With DFT-PBEsol, we obtain for VWC2 [R-3m, no. 166] a theoretical density of 11.25 g/cm^3, a mean nearest-neighbour distance of 2.107 Å, a lattice parameter along the a axis of 3.005 Å, a c of 14.66 Å and an average V-site bond length (6 nearest neighbors) of 2.091 Å.